## La2Lu2In2O (I4/mmm)
HSE06 hybrid DFT results
average DOS within approximately ±0.2 eV of the Fermi level: 0.269 states/eV per atom
G_Hill: 42.59 GPa
Young's modulus (Voigt–Reuss–Hill average): 104.2 GPa
elastic stiffness coefficient c11: 125.6 GPa
elastic stiffness coefficient c12: 50.92 GPa
elastic stiffness coefficient c13: 27.04 GPa

## TaIrCo6 (P4/mmm)
TM results
average DOS within approximately ±0.2 eV of the Fermi level: 1.182 states/eV per atom
spin polarization near the Fermi level: -10.52 %
largest atomic spin magnetic moment: 1.213 Bohr magnetons

## MoC (P-6m2), same cell size and shape as VC
DFT-LDA results
average DOS within approximately ±0.2 eV of the Fermi level: 0.186 states/eV per atom
Fermi velocity averaged over the Fermi surface: 6.928 10⁵ m/s

## FePt2Ag (P4/mmm)
DFT (PBEsol) results
average DOS within approximately ±0.2 eV of the Fermi level: 0.649 states/eV per atom
Fermi velocity averaged over the Fermi surface: 5.201 10⁵ m/s
spin polarization near the Fermi level: -31.05 %
G_Hill: 72.39 GPa
Young's modulus (Voigt–Reuss–Hill average): 194.1 GPa
elastic stiffness coefficient c11: 338.9 GPa